Within LDA, polar orthorhombic (Pca21) HfO2 with La on 3.12% of the cation sites and P on 3.12% of the cation sites (stress-free, one quasi-random Hf30LaPO64 cell) (remark: not checked against measurements) is found to have a Hill bulk modulus of 217 GPa and a Hill shear modulus of 105 GPa.
Y,V-codoped polar orthorhombic HfO2 (Pca2₁) with 6.25% Y and 6.25% V on the cation sites (no applied stress, one SQS realization with cell contents Hf28Y2V2O64) was studied in r2SCAN (remark: not checked against measurements), where its Hill bulk modulus equals 164 GPa and its Hill shear modulus equals 88 GPa.
o-HfO2 (Pca2_1) anion-doped with Se on 3.12% of the anion sublattice (Hf32O62Se2 periodic cell, no epitaxial constraint, relaxed lattice) was studied in PBEsol (remark: not checked against measurements), where its Hill bulk modulus equals 207 GPa and its Hill shear modulus equals 94 GPa.